Task: estimate the ωB97X-D3(BJ) result for the reactant complex of the gas-phase ligand exchange Cu(iPr-amd) + AlH(CH3)2 → CuH + Al(iPr-amd)(CH3)2 (singlet; iPr-amd: N,N'-diisopropylacetamidinate).
Answer: entropy change from the isolated reactants at 298 K and 1 bar -210.6 J/(mol K), additional inter-reactant Cu–Al bond distance 2.38 angstrom, Mayer bond order for the additional inter-reactant Cu-Al bond 0.29, additional inter-reactant Cu–C bond distance 1.96 angstrom, Mayer bond order for the additional inter-reactant Cu-C bond 0.74 and overall charge on the first reactant's atoms by Hirshfeld (stockholder) partitioning 0.28 e

Q: What does ωB97X-D3(BJ) give for the reactant complex of the gas-phase abstraction Nb((CH3)3CN)(N(CH3)2)3 + H → Nb(CH3C(CH2)(CH3)N)(N(CH3)2)3 + H2 (doublet)?
A: The entropy change from the isolated reactants at 298 K and 1 bar is -89.0 J/(mol K), the additional inter-reactant Nb–H bond distance is 1.84 angstrom, the Mayer bond order for the additional inter-reactant Nb-H bond is 0.78, the overall charge on the first reactant's atoms by Hirshfeld (stockholder) partitioning is 0.15 e and the sum of atomic spin populations over the first reactant is 0.89.

Q: What does ωB97X-D3(BJ) give for an intermediate of the gas-phase ligand exchange Pt(CH3)3Cp + AlH3 → PtH(CH3)3 + AlH2Cp (singlet, with both the old and the new bonds)?
A: The entropy change from the isolated reactants at 298 K and 1 bar is -178.6 J/(mol K), the additional inter-reactant Pt–Al bond distance is 2.43 angstrom, the Mayer bond order for the additional inter-reactant Pt-Al bond is 0.51, the additional inter-reactant Pt–H bond distance is 1.78 angstrom, the Mayer bond order for the additional inter-reactant Pt-H bond is 0.40 and the overall charge on the first reactant's atoms by Hirshfeld (stockholder) partitioning is -0.01 e.

Task: estimate the ωB97X-D3(BJ) result for the reactant complex (RC) for PtCl2(CO)2 + HN(CH3)2 → Pt(N(CH3)2)Cl(CO)2 + HCl (protolysis, gas phase) (singlet).
Answer: entropy change from the isolated reactants at 298 K and 1 bar -153.8 J/(mol K) and overall charge on the first reactant's atoms by Hirshfeld (stockholder) partitioning -0.04 e